Task: estimate the r2SCAN+rVV10 result for the (1 1 1) facet of Hf$_4$AlSi (I422).
Answer: surface energy per unit area 2.48 J/m2

Q: What does r2SCAN give for the (01$\bar{1}$2) facet of dolomite-type SrMg(CO$_3$)$_2$?
A: The surface energy per unit area is 0.69 J/m2.

Task: estimate the r2SCAN result for the (1 0 0) facet of ScHfN$_2$ (I4$_1$/amd).
Answer: surface energy per unit area 1.62 J/m2

Task: estimate the r2SCAN result for the (0 0 1) facet of MgZnPtO$_4$ (P4$_1$22) (remark: may be polar).
Answer: surface energy per unit area 1.86 J/m2

Task: estimate the r2SCAN result for the (0 0 1) facet of thortveitite-type Ca$_2$As$_2$O$_7$ (C2/m).
Answer: surface energy per unit area 0.76 J/m2

Q: What does r2SCAN+rVV10 give for the (20-21) surface of MoSn2 (P6222)?
A: The surface energy per unit area is 1.40 J/m2.

Q: What does r2SCAN give for the (1 0 1) facet of YCu$_2$Si$_2$ (I4/mmm)?
A: The surface energy per unit area is 1.69 J/m2.

Q: What does r2SCAN+U give for the (111) surface of K2NaMoF6 (Fm-3m) (remark: perhaps lowered by a distortion)?
A: The surface energy per unit area is 0.49 J/m2.

Q: What does r2SCAN give for the (10-1) surface of RbTaS5 (P21/c)?
A: The surface energy per unit area is 0.15 J/m2.

Q: What does r2SCAN give for the (21$\bar{3}$1) facet of Y$_3$CuAl$_3$Si$_2$ (P$\bar{6}$2m)?
A: The surface energy per unit area is 1.35 J/m2.

Task: estimate the r2SCAN result for the (1 0 0) facet of GdFeO3-type BiMnO$_3$.
Answer: surface energy per unit area 0.69 J/m2

Task: estimate the r2SCAN+rVV10 result for the (1 0 0) facet of Ba$_2$Sb (I4/mmm).
Answer: surface energy per unit area 0.55 J/m2

Task: estimate the r2SCAN result for the (1 2 1) facet of ZrWMo (Imma).
Answer: surface energy per unit area 2.91 J/m2

Q: What does r2SCAN give for the (001) surface of ScAsO3 (Pnma)?
A: The surface energy per unit area is 0.28 J/m2.

Task: estimate the r2SCAN result for the (0 1 2) facet of ScHf$_3$Si$_4$ (Pm).
Answer: surface energy per unit area 1.53 J/m2

Task: estimate the r2SCAN result for the (0 0 1) facet of NaAgO (I4/mmm).
Answer: surface energy per unit area 0.42 J/m2